First-principles data

r2SCAN+rVV10 predicts that MnGaAlSe4 in I-4 has a mean Bader basin volume (Mn) of 15.2 Å³, a mean Bader basin volume (Ga) of 14.4 Å³, a mean Bader basin volume (Al) of 6.3 Å³ and a mean Bader basin volume (Se) of 34.2 Å³.